First-principles data

| Crystal | Symmetry | Method | Energy of mixing from CoIn3 and NiIn3 in the P42/mnm structure [meV/atom] |
|---|---|---|---|
| In$_{12}$NiCo$_{3}$ | Amm2, no. 38 | GGA-PBEsol | 0.846 |